Simulation summary

With DFT (r2SCAN), we obtain for SrHf2CoP4 (P2/m) a crystal density of 6.62 g cm⁻³, an atomisation energy per atom of 5.15 eV per atom and a density of states at the Fermi level of 0.23 per eV per atom.
Calculations on Ti3MoN5 (I-4) with DFT (r2SCAN) yield a crystal density of 5.59 g cm⁻³ and an atomisation energy per atom of 6.27 eV per atom.
Calculations on La2Ni2Se5 (Cmc21) with r2SCAN+rVV10 yield a crystal density of 6.55 g cm⁻³ and an atomisation energy per atom of 4.94 eV per atom.
With DFT (r2SCAN), we obtain for Mg3MoN4 (Pmn21) a crystal density of 3.65 g cm⁻³, an energy relative to competing phases of -82 meV/atom and an atomisation energy per atom of 4.74 eV per atom.
Calculations on Cs6Ba2CaI12 (R-3) with DFT (r2SCAN) yield a crystal density of 4.00 g cm⁻³ and an atomisation energy per atom of 3.09 eV per atom.
With r2SCAN+rVV10, we obtain for LaHfO2(AsO4) (P-1) a crystal density of 6.76 g cm⁻³, an energy relative to competing phases of 169 meV/atom and an atomisation energy per atom of 6.35 eV per atom.
Calculations on AgCuFeCrO4 (R3m) with r2SCAN+U yield a crystal density of 6.08 g cm⁻³ and an energy relative to competing phases of 32 meV/atom.
With DFT-PBEsol, we obtain for CoPd2In3 (P-3m1) a crystal density of 10.40 g cm⁻³ and a density of states at the Fermi level of 0.61 per eV per atom.
Calculations on CuSnOF7 (P-1) with r2SCAN+rVV10 yield a crystal density of 4.37 g cm⁻³, an energy relative to competing phases of 20 meV/atom and an atomisation energy per atom of 3.67 eV per atom.
With r2SCAN+rVV10, we obtain for Nb3SbS6 (P-6m2) a crystal density of 4.02 g cm⁻³, an energy relative to competing phases of 40 meV/atom, an atomisation energy per atom of 5.24 eV per atom and a density of states at the Fermi level of 0.23 per eV per atom.
Calculations on GeMo2N4 (Pnnm) with DFT (r2SCAN) yield a crystal density of 7.27 g cm⁻³, an energy relative to competing phases of 101 meV/atom, an atomisation energy per atom of 5.23 eV per atom and a density of states at the Fermi level of 0.04 per eV per atom.
Calculations on Ca2Ga(CN2)2N (Pmn21) with DFT (r2SCAN) yield a crystal density of 3.08 g cm⁻³, an energy relative to competing phases of 115 meV/atom and an atomisation energy per atom of 5.45 eV per atom.
With r2SCAN+rVV10, we obtain for InGaSe (P3m1) a crystal density of 6.19 g cm⁻³, an energy relative to competing phases of 145 meV/atom, an atomisation energy per atom of 3.10 eV per atom and a density of states at the Fermi level of 0.28 per eV per atom.
Calculations on NbMn3C (P4/nmm) with DFT (r2SCAN) yield a crystal density of 6.82 g cm⁻³, an energy relative to competing phases of 21 meV/atom, an atomisation energy per atom of 4.99 eV per atom and a density of states at the Fermi level of 0.69 per eV per atom.
Calculations on Sc2InO2 (I4/mmm) with DFT (r2SCAN) yield a crystal density of 4.50 g cm⁻³, an energy relative to competing phases of 150 meV/atom, an atomisation energy per atom of 5.82 eV per atom and a density of states at the Fermi level of 0.29 per eV per atom.
Calculations on V3BC2 (C2) with DFT (r2SCAN) yield a crystal density of 5.57 g cm⁻³, an energy relative to competing phases of 31 meV/atom, an atomisation energy per atom of 6.57 eV per atom and a density of states at the Fermi level of 0.45 per eV per atom.
With DFT (r2SCAN), we obtain for Cr2InC (P63/mmc) a crystal density of 7.07 g cm⁻³, an atomisation energy per atom of 4.26 eV per atom and a density of states at the Fermi level of 0.34 per eV per atom.
With HSE06+D3, we obtain for Ti8OsCu2Te (C2/m) a crystal density of 7.60 g cm⁻³ and an energy relative to competing phases of 38 meV/atom.
With r2SCAN+rVV10, we obtain for Bi2SnS5 (P21/m) a crystal density of 5.73 g cm⁻³, an energy relative to competing phases of 39 meV/atom and an atomisation energy per atom of 3.43 eV per atom.
Calculations on MnGaSi (Pmma) with DFT (r2SCAN) yield a crystal density of 6.05 g cm⁻³, an energy relative to competing phases of 58 meV/atom, an atomisation energy per atom of 3.75 eV per atom and a density of states at the Fermi level of 0.31 per eV per atom.
With r2SCAN+U, we obtain for PdTiO2 (Cmcm) a crystal density of 6.09 g cm⁻³, an energy relative to competing phases of 139 meV/atom and a density of states at the Fermi level of 0.33 per eV per atom.
Calculations on Cs2SrSnI6 (P63/mmc) with DFT (r2SCAN) yield a crystal density of 3.86 g cm⁻³, an energy relative to competing phases of 105 meV/atom and an atomisation energy per atom of 2.78 eV per atom.
With DFT (r2SCAN), we obtain for Be2InSi2N5 (P21) a crystal density of 4.53 g cm⁻³, an energy relative to competing phases of 71 meV/atom and an atomisation energy per atom of 5.40 eV per atom.
With DFT (r2SCAN), we obtain for LiRh2Al (Fm-3m) a crystal density of 7.87 g cm⁻³, an energy relative to competing phases of 29 meV/atom, an atomisation energy per atom of 4.70 eV per atom and a density of states at the Fermi level of 0.49 per eV per atom.